Computed values

- TiC on a 1.9 nm/0.7 nm HfO2/SiO2 gate dielectric (3 O-plane N, 4 contact-plane Al): drift-diffusion with the PBEsol/HSE06 barrier V_GS(th) 0.0280 V, channel carrier density n_s 10.4 10¹²/cm²
- high-k/metal gate stack of TiN, 2.75 nm HfO2 and 0.4 nm interfacial SiO2 with 2 Al at the cap plane, 3 atom(s) missing from the O plane and 4 missing from the contact plane: r²SCAN V_GS(th) 0.510 V, common logarithm of the gate leakage current per unit area -7.72 A/cm², channel carrier density n_s 2.94 10¹²/cm², effective work function (EWF) 4.71 eV